Computed values

L12 FeNi₃ (Pm-3m); PBEsol+DMFT; largest lasting moment of a d shell in the paramagnet: 2.566 μB; largest instantaneous moment of a d shell: 2.775 μB
Fe₂La₂O₃S₂ (I4/mmm); PBEsol+DMFT; largest lasting moment of a d shell in the paramagnet: 3.789 μB; largest instantaneous moment of a d shell: 3.820 μB
Au₄Ni₃ (I4/mmm); PBEsol+DMFT; largest lasting moment of a d shell in the paramagnet: 0.383 μB; largest instantaneous moment of a d shell: 1.022 μB; mass enhancement of the quasiparticles: 2.445
BaGa₂Pd₂Y (P-3m1); PBEsol+DMFT; largest lasting moment of a d shell in the paramagnet: 0.014 μB; largest instantaneous moment of a d shell: 0.708 μB; mass enhancement of the quasiparticles: 1.005
D019 Fe₃Sn, under biaxial strain of -1.2% in the (0001) plane; PBEsol+DMFT; largest lasting moment of a d shell in the paramagnet: 1.846 μB; largest instantaneous moment of a d shell: 2.356 μB; mass enhancement of the quasiparticles: 4.949
AlNi₂Si₂ (P-3m1); PBEsol+DMFT; largest lasting moment of a d shell in the paramagnet: 0.000 μB; largest instantaneous moment of a d shell: 0.940 μB; mass enhancement of the quasiparticles: 1.062
CuF₂O₂Pb₂ (I4/mmm); PBEsol+DMFT; largest lasting moment of a d shell in the paramagnet: 0.802 μB; largest instantaneous moment of a d shell: 0.921 μB
CoFeRhSi (F-43m); PBEsol+DMFT; largest lasting moment of a d shell in the paramagnet: 2.693 μB; largest instantaneous moment of a d shell: 2.855 μB